{"formula": "TaVN2", "sg": "P3m1", "xc": "LAK", "density of states within about 0.2 eV of the Fermi level [states/eV per atom]": 0.304, "mean Fermi velocity [10⁵ m/s]": 3.055}
{"formula": "WMoCSi", "sg": "P3m1", "case": "-2% biaxial strain in the (0001) plane", "xc": "DFT (PBE)", "density of states within about 0.2 eV of the Fermi level [states/eV per atom]": 0.401, "mean Fermi velocity [10⁵ m/s]": 4.167, "energy relative to the unstrained cell [meV/atom]": 16.26, "mean in-plane stress, positive in tension [GPa]": -10.21}
{"formula": "BeCdNF", "sg": "P3m1", "case": "at 5 GPa", "xc": "DFT (PBE)", "density of states within about 0.2 eV of the Fermi level [states/eV per atom]": 0.159}
{"formula": "TaVC2", "sg": "P4/mmm", "xc": "DFT (PBE)", "density of states within about 0.2 eV of the Fermi level [states/eV per atom]": 0.493, "mean Fermi velocity [10⁵ m/s]": 5.294}
{"formula": "MoSb", "sg": "P63/mmc", "xc": "revTPSS", "density of states within about 0.2 eV of the Fermi level [states/eV per atom]": 0.633}
{"formula": "Li7Mg", "sg": "P-6m2", "xc": "DFT (PBEsol)", "density of states within about 0.2 eV of the Fermi level [states/eV per atom]": 0.492}
{"formula": "MoP2", "sg": "C2/m", "case": "(001) biaxial strain, ε = -1.5%", "xc": "DFT (PBE)", "density of states within about 0.2 eV of the Fermi level [states/eV per atom]": 0.221, "energy relative to the unstrained cell [meV/atom]": 7.582, "mean in-plane stress, positive in tension [GPa]": -5.594}
{"formula": "ThOs2Si2", "sg": "I4/mmm", "case": "-1.5% uniaxial strain along [001]", "xc": "DFT (LDA)", "density of states within about 0.2 eV of the Fermi level [states/eV per atom]": 0.502}
{"formula": "HfSnZr2Te8", "case": "sheet", "xc": "DFT (PBEsol)", "remark": "doubtful", "density of states within about 0.2 eV of the Fermi level [states/eV per atom]": 0.303}
{"formula": "ordered W0.8Mo0.2", "sg": "I4/m", "xc": "WC", "density of states within about 0.2 eV of the Fermi level [states/eV per atom]": 0.493}
{"formula": "PdNiSi4", "sg": "R-3m", "case": "cell parameters taken from CoNiSi4", "xc": "DFT (PBEsol)", "density of states within about 0.2 eV of the Fermi level [states/eV per atom]": 0.315}
{"formula": "δ-TiH2", "sg": "Fm-3m", "case": "(110)-plane biaxial strain: -2.25%, cell clamped out of plane", "xc": "DFT (PBEsol)", "density of states within about 0.2 eV of the Fermi level [states/eV per atom]": 0.528, "mean Fermi velocity [10⁵ m/s]": 1.999, "energy relative to the unstrained cell [meV/atom]": 6.728, "mean in-plane stress, positive in tension [GPa]": -7.709}
{"formula": "Ni3ZnN", "sg": "Pm-3m", "xc": "BLYP", "density of states within about 0.2 eV of the Fermi level [states/eV per atom]": 0.711}
{"formula": "MnFePd3Ni3", "sg": "Amm2", "xc": "DFT (r2SCAN)", "density of states within about 0.2 eV of the Fermi level [states/eV per atom]": 0.518, "spin polarisation near the Fermi level [%]": -50.70, "largest spin moment on one atom [μB]": 3.899}
{"formula": "YLiSi", "sg": "P-62m", "xc": "DFT (r2SCAN)", "remark": "doubtful", "density of states within about 0.2 eV of the Fermi level [states/eV per atom]": 0.079}
{"formula": "ZnAg2Ge", "sg": "Fm-3m", "case": "cell parameters taken from LiAg2Ge", "xc": "SCAN", "density of states within about 0.2 eV of the Fermi level [states/eV per atom]": 0.290, "mean Fermi velocity [10⁵ m/s]": 9.283}